Calculated properties

1. monoclinic Al4 S2 Se3 (C2/m): r²SCAN+rVV10 energy of formation -0.82 eV per atom
2. hexagonal Nb1 Se4 W1 (P-6m2): rev-vdW-DF2 net moment 0.00 μB per atom
3. tetragonal Cd1 Sn1 Te4 Tl2 (I-42m): derived from AMSET without the carriers' screening of phonons (r²SCAN's bands fitted to HSE06's, with spin-orbit coupling), and from the phonons' Boltzmann equation (r²SCAN+rVV10) peak figure of merit with electrons at 900 K for the lattice scaled from 300 K 3.124
4. (100) cubic Al1 Pu3 surface (Pm-3m): r2SCAN surface energy 1.23 J/m²
5. BeCdSi2P4 (I-4): strained cells' stresses (r²SCAN) longitudinal modulus, as AMSET was given it 164 GPa
6. orthorhombic tetraphosphorus triselenide (P₄Se₃) (Pnma): r²SCAN+D4 highest vibration at Γ, without the longitudinal shift 491 cm⁻¹, frequency of the strongest infrared line 357 cm⁻¹, share of the strongest infrared line in the strength of all 30 %, strength of the strongest infrared line 47 km/mol per formula unit, strength per volume of all the infrared lines 0.85 km/mol per Å³
7. monoclinic As3 Nb1 O8 (Pc): an optimally tuned hybrid (PBE-based, with a spin-orbit correction) calculated excess of the least direct gap over the band gap, by the optimally tuned hybrid 0.39 eV
8. monoclinic F1 Mo1 Nb15 O40 (C2): HSE06 calculated band gap 3.30 eV